Computed values

wurtzite aluminum nitride [P63mc, #186], pair made of a substitutional Si impurity at the Al site and a substitutional Be impurity at the Al site, charge 0, C1 symmetry
functional: r2SCAN
interatomic distance d_Si–N from the defect Si, averaged over 4 adjacent N atoms: 1.779 angstrom
interatomic distance d_Be–N from the defect Be, averaged over 3 adjacent N atoms: 1.801 angstrom
net spin magnetic moment: 0 μ_B